According to HSE06 hybrid DFT, TlCu3HfSe4 in P-43m has a calculated lowest direct bandgap of 2.615 eV.
At the DFT (PBE) level, Mg2GeSiN4 in Pc shows an a-axis lattice constant of 5.126 Å, a cell parameter along the b axis of 5.429 Å, a c lattice constant of 8.325 Å, a ρ of 3.729 g/cm³, an average nearest-neighbor distance of 1.853 Å and a lattice parameter β (conventional cell) of 127.9 degrees.
At the DFT (PBE) level, AgAl3 in P4/mmm ((001) in-plane biaxial strain of -2%) shows a lowest zone-centre optic mode frequency (negative when imaginary) of 69.80 cm-1.
At the DFT (PBEsol) level, GeSi3 in R3m (-0.75% biaxial strain in the (0001) plane) shows a lowest zone-centre optic mode frequency (negative when imaginary) of 89.88 cm-1.